Task: estimate the r2SCAN meta-GGA result for decohesion at a (100) layer of fluorine atoms substituting for nitrogen in cubic TiN (Fm-3m) (areal density of F 2.79 per nm² (1 every 4 planar primitive cells), neutral cell, cut across a 2.12 Å interlayer gap, mixed Ti/N termination on each face).
Answer: cohesive stress at a rigid separation of 2.2 Å 2.50 GPa